Calculated properties

NaLiBr2 (P4/mmm) was studied in PBEsol, where its average volume per atom equals 23 Å^3/atom.